{"compound": "amorphous SiO2 with 4.1 OH/nm²", "system": "band of the symmetric Si-O stretch of O bonded to Mo and Si (mixed with the Si-O stretch of O bonded to Mo and Si; Mo-O stretch of O bonded to Mo and Si; one mode per cell) at the reacting site after the step O-H* + (O)2MoCl3* → (O)3MoCl2* + HCl (earlier: MoCl5 binds at O-H and loses Cl as HCl, then the grafted group loses Cl as HCl to another O-H), 1.5 nm² cell", "method": "r2SCAN+rVV10", "remark": "such values missed their lab check in r2SCAN+rVV10; one small patch, and a learned potential made the glass; the product may have lower forms", "harmonic wavenumber [cm-1]": 972}
{"compound": "aqueous oxidation of the Ge-Ge bond of GeH2-Ge on an edge of a ten-atom cage cut from germanium and capped with H, as on a (100) face (a cluster model of germanium) by H2O2", "system": "3 further explicit waters, etchant at 1 mol/L, one-step oxidation", "method": "ωB97M-V/C-PCM//B3LYP-D4", "remark": "this method missed its lab check", "Gibbs energy of the reactant complex relative to the separated reactants (25 °C) [kJ/mol]": 40.7, "Gibbs energy of the product complex relative to the separated reactants (25 °C) [kJ/mol]": -292.6}
{"compound": "amorphous gallium-zinc oxide (1:2 Ga:Zn)", "system": "Ga atom (bonded to 4 O; 3.60 Å from the defect) (the higher in coupling of 2 such) at an O vacancy holding one H (charge +1; as H on metal; the missing O was bonded to 1 Ga and 3 Zn; nearest metals Ga at 1.8 Å, Zn at 2.3 Å, Zn at 2.4 Å, Zn at 2.5 Å and Zn at 3.6 Å)", "method": "LAK on r2SCAN geometries", "remark": "such values missed their lab check; a learned potential made the glass", "quadrupole coupling C_Q of ⁷¹Ga [MHz]": 18.0}
{"compound": "CH3C(CH2)OH(a) → CH3C(CH)OH(a) + H(a) on the Al-terminated (100) face of NiAl", "method": "r2SCAN+rVV10//rev-vdW-DF2", "remark": "the same calculation in rev-vdW-DF2 missed its lab check; further bonds break past the saddle", "activation barrier from the adsorbed reactant [eV]": 1.54, "energy of the transition state relative to the gas-phase reactant [eV]": -0.98}
{"compound": "amorphous gallium-zinc oxide (1:1 Ga:Zn)", "system": "O atom (bonded to 1 Ga and 2 Zn; 3.40 Å from the defect) (the higher in shift of 2 such) at an O vacancy holding one H (charge -1; as H on metal; the missing O was bonded to 1 Ga and 3 Zn; nearest metals Zn at 1.7 Å, Ga at 1.7 Å, Zn at 1.8 Å, Zn at 2.1 Å and Zn at 3.7 Å)", "method": "r²SCAN", "remark": "not checked against measurements; a learned potential made the glass; it may ionize in a larger cell; metals trap two of the electrons; without the cell's charged background, about 0.2 eV higher per unit of positive charge; with the core hole its sign may differ", "initial-state O 1s binding-energy shift (relative to its element's mean in the defect-free film) [eV]": -0.32, "initial-state O 1s binding-energy shift (relative to the same atom without the defect) [eV]": -0.25}
{"compound": "amorphous Si2N2O with 1.7 NH2, 3.4 OH and 3.4 NH per nm²", "system": "reaction NH2* + N2H4 → NHNH2* + NH3 (surface group's replacement), 1.18 nm² cell", "method": "r2SCAN+rVV10", "remark": "not checked against measurements; its edge-sharing tetrahedra may be unusually reactive; one patch of a glass that a learned potential made", "activation barrier (from the adsorbed state) [eV]": 1.46, "transition-state energy (relative to the separated reactants) [eV]": 0.48, "reverse barrier (from the adsorbed products) [eV]": 1.09}
{"compound": "Mo-site Nb next to a Te-site O in an unsupported 2H-MoTe2 monolayer", "method": "rev-vdW-DF2", "remark": "not checked against measurements", "formation energy when neutral (from bcc Nb, O2 gas, bcc Mo and solid Te) [eV]": -2.69}
{"compound": "Si (elemental silicon)", "system": "substitutional zinc neighboring substitutional tellurium, charge +1, spin 1/2, about Cs symmetry, nucleus: Si with 1 Zn at 2.32 Å and 3 Si at 2.34 Å, 4.04 Å from the atom with the most spin", "method": "HSE06", "remark": "probably depends on the cell's size; rough, as it's sensitive to the k-mesh; the isotropic part lacks core polarization", "principal ²⁹Si hyperfine value (smallest in size) [MHz]": 7.76, "principal ²⁹Si hyperfine value (middle in size) [MHz]": 11.1, "principal ²⁹Si hyperfine value (largest in size) [MHz]": 11.9}